Compound & Symmetry & System & Method & Result \\
\hline
MoIn6O12 & R-3, rhombohedral & - & r2SCAN & volume 12.4 Å³ per atom \\
V2AgO6 & P-1 & at 4 GPa & PBEsol & largest spin moment on one atom 0.000 μB \\
La2FeTe & R-3m & - & r2SCAN & volume 31.6 Å³ per atom \\
B19 AuTi martensite & - & - & TASK & net magnetic moment 0.76 μB per atom \\